First-principles data

(101) Cu5Pd5Sm2 surface (space group Pmmm) by r2SCAN => surface energy σ 1.65 J m-2